Simulation summary

Compound & Space group & System & Method & Remark & Result \\
\hline
monoclinic HfO$_2$(010) sandwiched between TiN(001) electrodes with an excess of 7.5 O atoms/nm² & - & Hf atom (bonded to 5 O at 1.99 to 2.13 Å; 2.1 Å from the defect's centre; 3.1 Å into the monoclinic HfO2(010) from the electrode's outer plane) at an O vacancy (1.6 Å into the monoclinic HfO2(010) from the electrode's outer plane) in a stack & PBEsol ΔSCF on r2SCAN geometries & atoms' shifts narrowly missed their lab check; one small model of the interface; a lower structure may be missing; a final state screened by an electron from the metal, up to 1 eV under the poorly screened one; the frozen core made Hf's shifts 21% too large in test molecules & change in the same atom's Hf 4f binding energy on introducing the defect 0.30 eV; initial-state contribution to the Hf 4f core-level shift relative to the same atom without the defect 0.48 eV; screening part of the defect-induced Hf 4f core-level shift (same atom, with vs. without the defect) -0.18 eV \\
gas-phase ion-pair formation e⁻ + ZnMe(OMe) → ZnMe⁺ + OCH3⁻ + e⁻ & - & - & r2SCAN-D4//ωB97X-D3(BJ) & not checked against measurements & thermodynamic energy threshold E$_{thr}$ at 0 K 9.57 eV \\
orthorhombic lead zirconate & - & Na-for-Zr substitution, μ$_i$ = μ$_i$(pure element) for every species & DFT-HSE06 & a hybrid suits this metal reservoir poorly; not checked against measurements & defect formation energy E^f for a mid-gap Fermi level 6.58 eV; q minimizing the formation energy E$_f$(q) at E$_F$ = E$_g$/2 above the VBM -3 e; E$_f$(q = -1, E$_F$ = E$_{VBM}$) 10.94 eV; E$_f$(q = -3, E$_F$ = E$_{VBM}$) 12.40 eV \\
gas-phase dissociation BH2(NHtBu)⁺ → BH2 + NHtBu⁺ (rearranged) & - & - & ωB97M-V//ωB97X-D3(BJ) & not checked against measurements & energy of dissociation at 0 K 1.52 eV \\
Si adatom on Si-terminated fluorite NiSi2(311) & - & without reconstruction, thermodynamically most stable termination & PBEsol + transition-state theory with r2SCAN vibrations & the same calculation in r2SCAN missed its lab check on pure metals' adatoms; a lower path may exist; this ideal face wouldn't be stable in equilibrium & log₁₀(D$_⊥$ / cm² s⁻¹) of the defect at 300 °C, perpendicular to [0$\bar{1}$1] -11.9 \\
aqueous-phase substitution reaction [VO$_2$(H$_2$O)$_4$]⁺ + HF → [VOF(OH)(H$_2$O)$_3$]⁺ + H$_2$O & - & - & PBE0-D3(BJ)/SMD//B3LYP-D4 with no outer waters & not checked against measurements, and ωB97M-V/SMD's mean absolute error on binding constants is 8.1 log units & logarithm of the equilibrium constant (log_10 K) at 25 °C 5.0 \\
aqueous complexation reaction [Ga(H$_2$O)$_6$]³⁺ + C$_2$F$_3$O$_2$⁻ = [Ga(C$_2$F$_3$O$_2$)(H$_2$O)$_5$]²⁺ + H$_2$O & - & ligand, in any protonation state: trifluoroacetate & LC-ωPBE-D3(BJ)/SMD//B3LYP-D4 with no outer waters & the same calculation in ωB97M-V/SMD missed its lab check; the method's mean absolute error on like measurements is 8.8 log units & log stability constant (log₁₀ K) at 25 °C 6.1 \\
2H-MoSe2 & P63/mmc & Cl on Se's site, with the pure elements as reservoirs & rev-vdW-DF2 with HSE06 band edges & not checked against measurements & defect formation energy E^f for a mid-gap Fermi level 0.32 eV; q minimizing the formation energy E$_f$(q) at E$_F$ = E$_g$/2 above the VBM 1 e \\
a proton bound to O at the 180° domain wall on (010) in polar orthorhombic (Pca21) HfO2 & - & with the tetragonal pattern reversed and the polar layers in register, which is locally Pbca, charge +1, defect at (0.25, 0.75, 0.25) of the non-polar parent's cell, 3-fold O site, one defect per 53 Å² of wall, wall moving with oxygen staying in its cation tetrahedron & PBEsol on r2SCAN+rVV10 geometries & not checked against measurements; a lower path may be missing; uncorrected for its images' field, which can attract the wall & barrier to the wall stepping through the defect in the more favourable direction 2.315 eV; domain-wall step barrier through the defect, harder direction 2.357 eV; overall DW propagation barrier across the defect site (easier direction) 2.343 eV; maximum cumulative energy rise as the domain wall passes the defect, harder direction 2.357 eV \\
OH-terminated α-cristobalite SiO$_2$(101) bearing 4.9 single Si–OH groups per square nanometer & - & Hf atom (in Cl3HfOZn; bonded to O and 3 Cl) of the adsorbed product of the step Zn-O-H* + HfCl4 → Zn-O-HfCl3* + HCl (earlier: ZnMe2 binds at O-H and loses Me as CH4, then H2O replaces the grafted group's Me with OH, releasing CH4), surface concentration Γ = 0.61 nm⁻² & r2SCAN on r2SCAN+rVV10 geometries & the product may have lower forms & Bader charge on Hf in the ground state 2.37 e; net Bader charge of the core-ionized hafnium atom, core-hole charge included 2.42 e; adsorbate's uptake of Bader electrons in response to core ionisation (overstates the charge transfer) 0.10 \\
cubic boron arsenide & - & H in an interstitial position, in the q = -1 charge state & DFT-r2SCAN & such values missed their lab check & mean initial-state As 3d binding energy shift of 3 atoms at 2.3 Å from the defect centre, relative to the pristine crystal -0.62 eV; mean initial-state As 3d binding energy shift of 3 atoms at 2.5 Å from the defect centre, relative to the pristine crystal -0.34 eV; As 3d XPS binding energy shift from the pristine host (initial-state approximation, one atom 4.0 Å away from the defect center) -1.58 eV \\
cleavage of hydrogen from surface-bound CH$_2$, with CH and H both staying adsorbed, on RuAl(100) terminated by aluminum & - & - & rev-vdW-DF2 & - & breaking C-H bond distance at the TS 1.90 Å; absolute value of the transition-state imaginary frequency, frozen slab 722 1/cm; total net Bader charge of the adsorbed species in the TS geometry -1.88 e; zero-point vibrational energy correction to the forward reaction barrier -0.15 eV \\
amorphous form of InGaZnO$_4$ & - & In atom (bonded to 7 O; 3.76 Å from the defect) at an O vacancy (charge 0; the missing O was bonded to 1 In, 1 Ga and 2 Zn; nearest metals Ga at 1.5 Å, Zn at 1.7 Å, In at 2.3 Å, Zn at 2.6 Å and Zn at 3.3 Å) & HSE06 on r2SCAN geometries & such values missed their lab check, which had only other elements; a learned potential made the glass & ¹¹⁵In quadrupolar coupling constant C_Q 275 MHz \\
gaseous GeCl(OEt)⁻ & - & doublet, anion of: chloro(ethoxo)germanium & ωB97X-D3(BJ) & - & Ge–Cl separation 2.368 Å; Ge–O separation 1.858 Å; ∠Cl–Ge–O 97 deg \\
bare W(110) slab & - & isopropoxodimethylaluminium adsorbed on a full inhibitor layer of acetic acid (bound by AcOH → C2H3O2* + ½ H2; 7.4 per nm²), in-plane cell area 1.48 nm² & transition-state theory on r2SCAN+rVV10 & not checked against measurements; with estimated vibrations & Arrhenius activation energy of molecular desorption at 250 °C 1.51 eV; log10 of the pre-exponential factor for molecular desorption in s⁻¹ at 250 °C 19.9; decadic logarithm of the molecular desorption rate constant in s⁻¹ at 150 °C 1.8; decadic logarithm of the molecular desorption rate constant in s⁻¹ at 250 °C 5.3; decadic logarithm of the molecular desorption rate constant in s⁻¹ at 350 °C 7.6 \\
5-layer stack of WSe2 in AbA BcB CbC BcB CbC stacking & - & anion positions in capital letters, lowest atomic plane first & rev-vdW-DF2 & not checked against measurements & a (fixed at the monolayer value) 3.299 Å; interlayer adhesion energy per interface 22.95 meV Å⁻²; Δφ (electrostatic potential in vacuum, above minus below) -53.3 mV; out-of-plane 2D polarization (positive upward) -0.472 pC/m \\
monoclinic ZrO$_2$ (P21/c) alloyed with Sc and V at 6.25% and 6.25% of the metal sites, respectively & - & zero stress, one Zr$_{28}$Sc$_2$V$_2$O$_{64}$ special quasirandom structure (SQS) & DFT-PBEsol & - & ε$_r$^S (static, mean) 23.0; lowest eigenvalue of the clamped static dielectric tensor 17.5; second-largest principal static permittivity at constant strain 24.7; ε$_{max}$^S (static, largest principal value) 26.7 \\
F-terminated Si(100)-(2×1) (one F per dimer atom) & - & C atom (in C2H4O2; bonded to 3 H and C) of reacted acetic acid (inserted into a surface Si-Si bond), surface concentration Γ = 0.85 nm⁻² & r2SCAN on r2SCAN+rVV10 geometries & other products may be lower & Bader charge on C in the ground state 0.09 e; net Bader charge of the core-ionized carbon atom, core-hole charge included -1.14 e; adsorbate's uptake of Bader electrons in response to core ionisation (overstates the charge transfer) 0.22 \\
gas-phase dissociative ionization e⁻ + In(acac) → In + acac⁺ (rearranged) + 2 e⁻ & - & acac: acetylacetonato & ωB97M-V//ωB97X-D3(BJ) & not checked against measurements & thermodynamic energy threshold E$_{thr}$ at 0 K 12.13 eV \\
SiF$_3$CH$_3$* → SiF$_2$CH$_3$* + F* on Ni/Si-terminated NiSi(111) & - & - & r2SCAN+rVV10//rev-vdW-DF2 & the same calculation in rev-vdW-DF2 missed its lab check & barrier height from the adsorbed reactant to the transition state 0.78 eV; transition-state energy referenced to the vapor-phase reactant 0.43 eV \\
4H-silicon carbide & P6$_3$mc, hexagonal & Tc-for-Si substitution, hexagonal Si site, spin moment 1 μB in charge state 0 and 0 μB in charge state -1 & DFT-HSE06 & such energies were too low in their lab check & vertical transition energy for radiative electron capture, initial charge state 0 0.49 eV; E$_{opt}$ (vertical), electron photoionization to the conduction band from charge -1 0.96 eV; vertical PL energy, valence band hole captured by the defect at q = -1 2.18 eV; vertical valence-band-to-defect transition energy, initial charge 0 2.65 eV \\
wurtzite CdSe & P63mc & Gd on Cd's site & DFT-HSE06 & this method missed its lab check & highest thermodynamically stable charge state 1 e; lowest charge state that is stable 0.00 e \\
Mo on Al's site in a stack of amorphous Al2O3 between Mo(110) electrodes & - & 2.3 Å from the electrode's outer plane at interface 1, at a site bonded to 4 O, 8.9×10¹³ per cm² & DFT-r2SCAN & one site in one model; the defect moves or rebonds away from this site; includes another atom's leaving its site; includes a wider rearrangement of the stack; not checked against measurements & formation energy at the electrode's Fermi level (against bcc Mo and fcc Al) 2.61 eV \\
the reaction RhH(PF3)4* → RhH(PF3)3* + PF3* on Rh(111) precovered with 5.1 P per nm² & - & 1.57 nm² cell & optB88-vdW//rev-vdW-DF2 & the same calculation in rev-vdW-DF2 missed its lab check on clean surfaces' barriers; the surface itself rearranges & E$_a$,rev (from separately adsorbed products) 2.38 eV \\